DFT results

Within HSE06 on r2SCAN geometries, Ag interstitial in a-Si2N2O (q = +1, midgap Fermi level, mean over the most stable site in each supercell) (remark: not checked against measurements; a learned potential made the glass; the guest binds to a flaw of the glass in some cells) is found to have an insertion energy relative to an isolated Ag atom of -0.89 eV.
Si_Mo in orthorhombic molybdenum hemicarbide (Mo2C) in Pbcn was studied in DFT (r2SCAN) (remark: not checked against measurements), where its Si impurity formation energy, referenced to bulk Si and bulk Mo equals 1.98 eV.
Within PBEsol on r2SCAN geometries, Y_Hf in cubic hafnium(IV) carbide (HfC) in Fm-3m (Δμ_i ≤ 0 and vacancy E_f ≥ 0 as the only bounds on the rich limits, no limits from other compounds) (remark: not checked against measurements) is found to have a solution energy of Y under Hf-rich conditions, relative to bulk Y of 1.34 eV and a solution energy of Y under C-rich conditions, relative to bulk Y of 0.13 eV.
Cd_W in cubic wolfram (W) in Pm-3n (most stable of the symmetry-inequivalent sites) was studied in RPBE on r2SCAN geometries (remark: not checked against measurements), where its solution energy of Cd relative to bulk Cd equals 2.47 eV.
Within DFT (r2SCAN), Pd_Si in orthorhombic titanium disilicide (TiSi2) in Cmcm (lowest-energy inequivalent site, rich limits bounded by the elemental phases or spontaneous vacancy formation, competing compounds not considered) (remark: not checked against measurements) is found to have a solution energy of Pd under Ti-rich conditions, relative to bulk Pd of -1.37 eV and a solution energy of Pd under Si-rich conditions, relative to bulk Pd of -0.66 eV.
Within PBEsol on r2SCAN geometries, Hf_W in hexagonal tungsten monocarbide (WC) in P-6m2 (Δμ_i ≤ 0 and vacancy E_f ≥ 0 as the only bounds on the rich limits, no limits from other compounds) (remark: not checked against measurements; may not be converged with the cell's size) is found to have a solution energy of Hf under W-rich conditions, relative to bulk Hf of 0.80 eV and a solution energy of Hf under C-rich conditions, relative to bulk Hf of 0.31 eV.
Al-site Bi in titanium trialuminide in No. 139 (lowest-energy inequivalent site) was studied in optB86b-vdW on r2SCAN geometries (remark: not checked against measurements), where its Bi impurity formation energy, referenced to bulk Bi and bulk Al equals 1.22 eV.
Within RPBE on r2SCAN geometries, Ti_Ni in trigonal Ni2Al3 intermetallic in P-3m1 (remark: not checked against measurements) is found to have a Ti impurity formation energy, referenced to bulk Ti and bulk Ni of 2.75 eV.
Within RPBE on rescaled r2SCAN geometries, Ar at a vacancy trap on the Ta sublattice of cubic tantalum(IV) carbide (TaC) in Fm-3m (Ar coordinated by 6 C and 12 Ta, vacancy formation energy included, Ar referenced to Ar gas and removed Ta to elemental Ta) (remark: not checked against measurements) is found to have a solution energy without ZPE correction of 11.67 eV and a dissolution energy with r2SCAN zero-point correction of 11.73 eV.
Within PBE0-D3(BJ) on r2SCAN+rVV10 geometries, one Kr atom in amorphous HfAl2O5 (at one cell's lowest site, centred 2.09 Å from the nearest atom of the undisturbed glass, closest contact Kr to O 2.62 Å) (remark: not checked against measurements; a learned potential made the glass; bonds of the glass change) is found to have an insertion energy (from the gas phase, negative when bound) of 2.58 eV.
an La-atom interstitial in amorphous SiCN:H film material with hydrogen concentration of 21 at.% (charge state 0, averaged over the lowest-energy site in each cell) was studied in DD-PBE0 on r2SCAN geometries (remark: not checked against measurements; the glass is a bond-switching model; the guest binds to a flaw of the glass in some cells; the glass settled further in some cells), where its insertion energy relative to an isolated La atom equals -6.74 eV.
Within PBEsol on r2SCAN geometries, an extra Sb atom in amorphous Mo2C (relaxed from the largest voids, mean over sites) (remark: not checked against measurements; a learned potential made the glass) is found to have a solution energy relative to bulk Sb of 1.37 eV.